DFT results

Within r2SCAN+D4, the (100) Cu₂Se₃Si surface [No. 36] (11.5-Å-thick slab) is found to have a calculated band gap Eg of 1.4 eV. Cl₂FrK [No. 166] was studied in PBEsol+SOC, where its electron effective mass equals 0.38 mₑ. HgZn3STe3 [P3m1] was studied in SevenNet-0 (machine-learned potential), where its K0 equals 42 GPa. A neutral Sc-on-Ti antisite (ScTi) in Mg₂S₈ScTi₃ [No. 166] (relative to the pure elements, supercell of 28 atoms) was studied in HSE06 (remark: doubtful: it includes the strain energy of another functional's geometry), where its formation energy E_f equals -1.8 eV. the (010) Na₂PtS₂ surface [No. 71] (13.2-Å-thick slab) was studied in HSE06, where its calculated lowest direct band-gap energy E_dir equals 2.160 eV. Within HSE06, a neutral Ti-site vacancy (VTi) (5-fold site) in N₃Ti₄ [No. 139] (35 atoms per supercell) is found to have an electronic density of states near the Fermi level (within about 0.4 eV) of 0.430 states/eV per atom. Within vdW-DF-cx, the (10-10) AgInSr surface [No. 189] (20.2-Å-thick slab) is found to have a work function φ of 1.8 eV. Within r²SCAN, a neutral F-site vacancy (VF) in CaF₆NiRb₂ [No. 225] (30 atoms per supercell) (remark: doubtful) is found to have a calculated widest DOS gap near the Fermi level EF of 1.107 eV and a calculated occupied-unoccupied gap of 1.107 eV. the (001) B20 GaPd surface (9.8-Å-thick slab) was studied in r²SCAN, where its work function φ equals 4.5 eV. AlIn₄P₂Sb₃ [No. 5] was studied in HSE06, where its calculated lowest direct band-gap energy E_dir equals 0.902 eV. Within BEEF-vdW, a neutral C self-interstitial (Cᵢ) in CS₄Sc₈ [No. 166] (relative to the pure elements, supercell of 26 atoms) (remark: doubtful: it includes the strain energy of another functional's geometry) is found to have a formation energy E_f of -2.0 eV. Within HSE06, Ru replacing Nb (RuNb) in fergusonite LaNbO₄ (1/4 substitution) is found to have a substitutional energy of 7.8 eV. A sheet of NbWSnS6 [Cm] (2 layers) was studied in optB86b-vdW, where its work function φ equals 5.9 eV. Mg replacing Bi (MgBi) (site 2 of 2) in BiPd₃ [No. 51] (1/8 substitution) was studied in r²SCAN, where its unit cell dimension a equals 9.449 Å, its lattice parameter b equals 5.800 Å, its unit-cell parameter c equals 4.963 Å, its average distance from the dopant site to its 12 nearest neighbors equals 2.833 Å and its ΔV/V (per-atom volumes) equals -1.537 %. A neutral Sn-site vacancy (VSn) in Ge₃Sn [No. 122] (Ge-rich limit, 32-atom supercell) was studied in r2SCAN+SOC (remark: doubtful: it includes the strain energy of another functional's geometry), where its formation energy E_f equals 3.0 eV. The (001) surface of GaMoO4F [P4/nmm] (8.0 Å film) was studied in r²SCAN, where its ionization potential equals 8.3 eV. Within SCAN+rVV10, Se substituting for O in beta-PbO2 [P42/mnm] (1 in 16) (remark: doubtful: it includes the strain energy of another functional's geometry) is found to have a substitutional energy of 2.8 eV. Within LDA, the (100) surface of Ta5Cr [C2/m] (9.7 Å film) (remark: doubtful: it includes the strain energy of another functional's geometry) is found to have an E_surf of 2.8 J m-2. Cs₂MgSi [No. 63] was studied in SCAN (remark: doubtful: it includes the strain energy of another functional's geometry), where its ΔHf equals 0.0 eV per atom. Within PET-OMat-S+D3(BJ) (machine-learned potential), a neutral Ti-on-La antisite (TiLa) in LaO₅TiY [No. 1] (relative to the pure elements, supercell of 32 atoms) is found to have a formation energy E_f of 1.1 eV. Within HSE06, a (101) film of CoIn2 (about 8 Å thick, with Fe for the outermost Co) is found to have a spin polarization around the Fermi energy of 6.79 % and a maximum local spin moment of 2.901 μB. Within r²SCAN, Mn replacing Nb (MnNb) in Nb₂Ta₆Ti [No. 164] (1/8 substitution) is found to have an electronic density of states near the Fermi level (within about 0.4 eV) of 1.275 states/eV per atom. Within SevenNet-l3i5 (machine-learned potential), Pd4CrCu11 [Ama2] (far pair) is found to have a binding energy Eb of the defect pair (negative for attraction) of 0.065 eV. Pb replacing Sn (PbSn) (next to 3 Ge and 1 Sn) in Ge₆SiSn₅ [No. 1] (1/10 substitution) was studied in HSE06, where its electronic density of states near the Fermi level (within about 0.4 eV) equals 0.057 states/eV per atom. Within SCAN+rVV10, the (110) surface of ScSbSe [P4/nmm] (5.4 Å film) (remark: doubtful) is found to have an electronic density of states near the Fermi level (within about 0.2 eV) of 0.574 states/eV per atom. Within HSE06, S replacing O (SO) (6-fold site) in Mg₆O₈Sn [No. 225] (6.25% S doping) is found to have a unit cell dimension a of 8.705 Å, an average distance from the dopant site to its 6 nearest neighbors of 2.327 Å and a ΔV/V (per-atom volumes) of 6.205 %. La replacing Sc (LaSc) (site 2 of 5) in Mg₃Sc₁₂Zr [No. 123] (1/24 substitution) was studied in r²SCAN, where its substitutional energy equals 0.4 eV. A neutral Co-on-Ni antisite (next to 8 Al, 2 Co and 4 Rh) in Rh3CoNi3Al7 [P1] (28-atom cell) was studied in HSE06, where its electronic density of states near the Fermi level (within about 0.4 eV) equals 0.277 states/eV per atom. the (001) AuSn₂ surface [No. 15] (6.4-Å-thick slab) was studied in PBEsol, where its E_surf equals 0.6 J m-2. Within HSE06, a (100) film of Sc3SiSe (about 15 Å thick (on the ordered crystal's own axes), with Fe for the outermost Sc) is found to have a calculated band gap Eg of 0.0 eV. Within PBEsol, Sr2RhGa6 [P-3m1] is found to have a ΔHf of -0.5 eV per atom. AuLaO [No. 166] was studied in LDA, where its calculated band gap Eg equals 0.7 eV.